* ErScO2 in R-3m: SevenNet-l3i5 (machine-learned potential) volume 16.7 A^3/atom
* Na3SeH in Pm-3m: WC volume 18.4 A^3/atom